Computed values

formula; symmetry; method; crystal density [g cm⁻³]; energy relative to the most stable decomposition products [meV/atom]; cohesive energy (E_coh) [eV per atom]
Cu3VTe3Se; R3m; DFT-r2SCAN; 5.90; 2; 3.58